Calculations on AlHMe2 adsorbed on bare Cu(111) (molecular adsorption, coverage 1.14 nm⁻²) with rev-vdW-DF2 yield a closest bonding distance of adsorbate H to surface Cu of 1.61 Å.